* Ba2SbI [R-3m, No. 166]: HSEsol calculated smallest direct gap 1.54 eV, calculated band gap including spin-orbit coupling 1.30 eV, calculated density 4.88 g/cm3, decomposition energy ΔE_d (compound minus competing phases) -21 meV atom⁻¹
* MnAlSi2 [P2_1/m, No. 11]: r2SCAN (remark: the magnetic order is undecided) magnetic moment per atom 0.00 Bohr magnetons per atom
* K2TaNb3O11 [P1, No. 1]: r2SCAN calculated density 5.53 g/cm3, decomposition energy ΔE_d (compound minus competing phases) 29 meV atom⁻¹, cohesive energy 6.39 eV atom⁻¹
* CoAgSnGe2 [Pmmn]: r2SCAN V/N 17.6 Å³/atom
* CaAgTe2 [P2_1, No. 4]: r2SCAN calculated density 5.39 g/cm3, decomposition energy ΔE_d (compound minus competing phases) 25 meV atom⁻¹, cohesive energy 3.35 eV atom⁻¹, electronic DOS g(E_F) 0.22 per eV per atom
* Na2TiO3 [Pca2_1, No. 29]: r2SCAN E_f -2.57 eV atom⁻¹ [expt.: Na2TiO3 (A): formation enthalpy = -1576.1 kJ/mol (298 K)]
* Ca7Ni20H23 [Cmmm, No. 65]: r2SCAN V/N 9.1 Å³/atom
* YMnO2(BO3) [Pmmn, No. 59]: r2SCAN+U maximum atomic magnetic moment μ_max 2.47 Bohr magnetons, J_s 0.00 T, energy by which FM order is favored over the best competing order -60 meV per magnetic atom
* WNiBe [Pnma, No. 62], (101)-oriented surface, spin polarization neglected: r2SCAN E_vac − E_F 4.59 eV
* FeZn [P4/mmm, No. 123]: r2SCAN energy by which FM order is favored over the best competing order 49 meV per magnetic atom
* CuCoF3 [P-1, No. 2]: r2SCAN+U (remark: the magnetic order is undecided) maximum atomic magnetic moment μ_max 2.63 Bohr magnetons, J_s 0.02 T, abs((N_↑ − N_↓)/(N_↑ + N_↓)) at E_F 43 %, energy by which FM order is favored over the best competing order -14 meV per magnetic atom
* Ba3RuP3 [P-1, No. 2]: r2SCAN calculated density 4.84 g/cm3, decomposition energy ΔE_d (compound minus competing phases) 277 meV atom⁻¹, cohesive energy 4.15 eV atom⁻¹, electronic DOS g(E_F) 0.33 per eV per atom
* AlRuO4 [I4_1md, No. 109]: r2SCAN modulus of rigidity (G) 111 GPa, elastic modulus (E) 288 GPa
* Sc2Ti3IrO12 [P312, No. 149]: r2SCAN+U (remark: the magnetic order is undecided) maximum atomic magnetic moment μ_max 1.05 Bohr magnetons, J_s 0.00 T
* Cu3MgRh2O6 [C2/m]: r2SCAN calculated density 6.25 g/cm3, decomposition energy ΔE_d (compound minus competing phases) -4 meV atom⁻¹, cohesive energy 4.61 eV atom⁻¹, electronic DOS g(E_F) 0.52 per eV per atom
* Fr2KSb [P4/nmm, No. 129]: HSE06 calculated smallest direct gap 1.05 eV